Computed values

BaGa4O7 (C2/c) / r²SCAN / strongest infrared line: 641 cm-1 / strongest infrared line's intensity: 1031 km/mol / total infrared intensity: 6706 km/mol / highest polar longitudinal frequency: 859 cm-1
C14H14CdN4S2 (P21/c) / r2SCAN+rVV10 / mean phonon frequency (Cd): 105 cm-1 / mean phonon frequency (C): 822 cm-1 / mean phonon frequency (N): 627 cm-1 / mean phonon frequency (H): 1642 cm-1 / mean phonon frequency (S): 228 cm-1
beta-zinc diphosphide, hole carriers / HSE06 + SOC / Seebeck coefficient at 300 K (doping 1e+18 per cm³): 503 μV/K / Seebeck coefficient at 300 K (doping 1e+19 per cm³): 307 μV/K / Seebeck coefficient at 300 K (doping 1e+20 per cm³): 126 μV/K / Seebeck coefficient at 300 K (doping 1e+21 per cm³): 34 μV/K
YAuSe2 (Pmn21) / r2SCAN+rVV10 / nearest neighbours (Au–Se): 2.43 Å / nearest neighbours (Y–Se): 2.85 Å
BiRhO3 (Pnma) / r²SCAN / strongest infrared line: 27 cm-1 / strongest infrared line's intensity: 605 km/mol / total infrared intensity: 3931 km/mol / highest polar longitudinal frequency: 578 cm-1
La2Hf2O7 (Cmc21), holes / r2SCAN + SOC (remark: The holes are so heavy that they may hop rather than move in bands, which the calculation assumes) / Seebeck coefficient at 900 K (doping 1e+18 per cm³): 842 μV/K / Seebeck coefficient at 900 K (doping 1e+19 per cm³): 644 μV/K / Seebeck coefficient at 900 K (doping 1e+20 per cm³): 446 μV/K / Seebeck coefficient at 900 K (doping 1e+21 per cm³): 250 μV/K
ordered Sr0.2Ca0.8Se (C2/m), temperature: 600 K / r2SCAN+rVV10 / median free path (heat carriers): 16 nm / median speed (heat carriers): 2.4 km/s / median lifetime (heat carriers): 6.6 ps
YHf2N3 (P-3m1) / PBEsol + SOC / plasma energy: 6.8 eV / root mean square Fermi speed: 0.93 ×10⁶ m/s / states of both spins at Fermi level: 0.25 per eV per atom / electron phonon coupling lambda: 0.53 / transport electron phonon coupling: 0.63 / phonon energy below which half of the transport coupling lies: 25 meV
Al2SnS4 (Cccm), hole carriers / r2SCAN + SOC / Seebeck coefficient at 300 K (doping 1e+18 per cm³): 418 μV/K / Seebeck coefficient at 300 K (doping 1e+19 per cm³): 229 μV/K / Seebeck coefficient at 300 K (doping 1e+20 per cm³): 108 μV/K / Seebeck coefficient at 300 K (doping 1e+21 per cm³): 41 μV/K
CuAlCr4Te8 (F-43m), at 600 K / r2SCAN+rVV10 / frequency below which heat is carried (50%): 37 cm-1 / frequency below which heat is carried (90%): 76 cm-1
BiAsS3 (Pnma), mobile electrons / r2SCAN + SOC (remark: The undoped crystal's own electrons and holes change the coefficient by 10 μV/K or more up to 10¹⁸ per cm³ at 900 K, and the second set's often at heavier doping and lower temperature too. Those values hang on the gap, and on giving electrons and holes the same relaxation time. r2SCAN usually makes a gap too narrow. HSE06 gives these bands a gap of 1.29 eV) / Seebeck coefficient at 300 K (doping 1e+18 per cm³): -464 μV/K / Seebeck coefficient at 300 K (doping 1e+19 per cm³): -270 μV/K / Seebeck coefficient at 300 K (doping 1e+20 per cm³): -102 μV/K / Seebeck coefficient at 300 K (doping 1e+21 per cm³): -17 μV/K
KPtIO6 (P312) / r²SCAN / isochoric specific heat at 298 K: 0.362 J/(g K)
BiIn2Se4 (P4/nnc), at 600 K / r2SCAN+rVV10 / lattice thermal conductivity within one 100 nm grain (a): 0.59 W/(m K) / lattice thermal conductivity within one 100 nm grain (b): 0.59 W/(m K) / lattice thermal conductivity within one 100 nm grain (c): 1.1 W/(m K)
ErPtSb (F-43m) / r²SCAN / highest phonon frequency: 175 cm-1 / highest longitudinal phonon frequency at gamma: 152 cm-1 / mean phonon frequency: 118 cm-1 / Debye temperature of the mean phonon frequency: 226 K / widest phonon gap: 0 cm-1 / zero point energy: 21.9 meV/atom
BaRh(BO3)2 (R-3) / r²SCAN / rms displacement at 298 K (Ba, c): 0.085 Å / rms displacement at 298 K (Ba, perpendicular to c): 0.097 Å / rms displacement at 298 K (Rh, c): 0.079 Å / rms displacement at 298 K (Rh, perpendicular to c): 0.056 Å / rms displacement at 298 K (B, c): 0.088 Å / rms displacement at 298 K (B, perpendicular to c): 0.072 Å
Sr5Cr3O12F (P21) / r2SCAN+U and HSE06 / electronic permittivity: 3.22 / refractive index: 1.80 / birefringence: 0.022 / reflectance below the gap: 0.081 / electronic polarisability: 32.4 Å³ per formula unit / highest polar longitudinal frequency: 909 cm-1
Na2AgSb (Cmcm) / r2SCAN + SOC (remark: The undoped crystal's own electrons and holes change the coefficient by 10 μV/K or more up to 10¹⁸ per cm³ at 900 K, and the second set's often at heavier doping and lower temperature too. Those values hang on the gap, and on giving electrons and holes the same relaxation time. r2SCAN usually makes a gap too narrow. HSE06 gives these bands a gap of 0.99 eV) / undoped conductivity over relaxation time (600 K): 0.0016 ×10¹⁸ per Ω m s / undoped conductivity over relaxation time (900 K): 0.053 ×10¹⁸ per Ω m s
V2GaC (P63/mmc), V 2p photoelectron line, reference: vanadium, in space group 229 / r²SCAN / binding energy from the Fermi level: 512.97 eV / binding energy shift: 0.87 eV / initial state part of the shift: 0.87 eV / screening part of the shift: -0.01 eV
Mg2Al2Se5 (P-3m1) / r2SCAN + SOC / undoped Seebeck coefficient (a, 900 K): -749 μV/K / undoped Seebeck coefficient (c, 900 K): -1080 μV/K
BaLa2CrO5 (Immm) / HSE06 / electronic permittivity: 4.37 / refractive index: 2.09 / birefringence: 0.036 / reflectance below the gap: 0.124 / electronic polarisability: 18.1 Å³ per formula unit
AgBi2RhO6 (R3), at 300 K / r²SCAN / lattice thermal conductivity within one 100 nm grain (a): 1.1 W/(m K) / lattice thermal conductivity within one 100 nm grain (b): 1.1 W/(m K) / lattice thermal conductivity within one 100 nm grain (c): 0.98 W/(m K)
CH3CsN2O (P212121), mobile electrons / r2SCAN + SOC / Seebeck coefficient at 300 K (doping 1e+18 per cm³): -469 μV/K / Seebeck coefficient at 300 K (doping 1e+19 per cm³): -275 μV/K / Seebeck coefficient at 300 K (doping 1e+20 per cm³): -110 μV/K / Seebeck coefficient at 300 K (doping 1e+21 per cm³): -38 μV/K
MgGe2O5 (P-1), hole carriers / HSE06 + SOC / Seebeck coefficient at 900 K (doping 1e+18 per cm³): 822 μV/K / Seebeck coefficient at 900 K (doping 1e+19 per cm³): 623 μV/K / Seebeck coefficient at 900 K (doping 1e+20 per cm³): 425 μV/K / Seebeck coefficient at 900 K (doping 1e+21 per cm³): 230 μV/K
barium metaphosphate (P212121), temperature: 300 K / r²SCAN / lattice thermal conductivity: 1.7 W/(m K) / isotopically pure lattice thermal conductivity: 1.7 W/(m K) / lattice thermal conductivity in 100 nm grains: 1.5 W/(m K) / lattice thermal diffusivity: 0.88 mm²/s / isochoric heat capacity: 1.92 MJ/(m³ K) / heat capacity weighted anharmonic linewidth percent of frequency: 2.1